Compound; Space group; Method; High-frequency dielectric constant ε∞; Phonon contribution to the static permittivity; Optical refractive index; Δn; sub-bandgap reflectance; High-frequency polarizability α∞ [Å³ per formula unit]
Be2ZnTe3; Cc, monoclinic; r2SCAN; 7.22; 1.85; 2.69; 0.018; 0.209; 23.7